Calculations on EuLa2O4I (P4/mmm, no. 123) with MACE-MPA-0 (machine-learned potential) yield a K0 of 60 GPa.
With PBEsol, we obtain for Ti2RuCu (P4/mmm, no. 123) a K0 of 187 GPa.
Calculations on BaSr2Ga3 (P-1) with PET-OMAD-S (machine-learned potential) yield a K0 of 26 GPa.
Calculations on HfRuI2Br4 (C2/m, no. 12) with rVV10 yield a K0 of 17 GPa.